Simulation summary

formula, case, functional, remark, "Hf 4f7/2 BE (vs. E_vac of the adsorbate-free surface, one-point calibration to experiment) [eV]"
"hydroxylated monoclinic HfO2(-111) surface (2.3 terminal OH/nm², 2.3 bridging OH/nm²)", "surface Hf atom (bonded to 6 O, and to O of the adsorbate; 1.8 Å below the adsorbate-free surface's top heavy atom) beside the adsorbed product of the step O-Ta(NtBu)(NEt2)2* + H2O → O-Ta(NtBu)(NEt2)(OH)* + HNEt2 (earlier: Ta(NtBu)(NEt2)3 binds at O-H and loses NEt2 as HNEt2), surface coverage 0.76 nm⁻²", HSE06 ΔSCF on r2SCAN+rVV10 geometries, "its lab check passed, but had no case like this; its calibration, in a metal, may not carry over; the product may have lower forms; less sure for a transition metal in a compound", 21.42